r²SCAN predicts that ordered Hf0.75Zr0.25Fe(110) (P4/mmm, no. 123) (6.6 Å thick film) has a workfunction of 4.4 eV. GGA-PBEsol gives the (100) facet of titanium tantalum nitride Ti4TaN4 (I4/m, no. 87) (6.6 Å thick film) a workfunction of 3.1 eV. GGA-PBEsol predicts that the (101) facet of barium iron silicide BaFe2Si2 (I4/mmm, no. 139) (15.2 Å thick film) has a workfunction of 3.7 eV. LDA predicts that the (010) facet of Mn-Ni compound MnNi5 (Cmmm, no. 65) (20.9 Å thick film) has a workfunction of 4.9 eV. TM gives PtGeTe(010) (Pca21, no. 29) (18.9 Å thick film) a workfunction of 4.9 eV. HSE06 predicts that the (101) facet of Y-Ru-Zn compound Y3Ru2Zn (P4/mmm, no. 123) (12.9 Å thick film) has a workfunction of 3.3 eV. r²SCAN predicts that the (10-10) surface of Sc3Cu4Si2 (P-62m) (5.5 Å film) has a workfunction of 3.5 eV. HSE03 gives the (100) surface of Gd2Au2Sn (P4/mbm) (3.9 Å film) a workfunction of 3.7 eV.